Task: estimate the DFT (r2SCAN) result for a defect pair of B replacing Ga and a N self-interstitial in wurtzite gallium nitride (q = -1, point group Cs).
Answer: defect bond length d_N-B (shortest) 1.443 angstrom and total spin magnetic moment 0 μB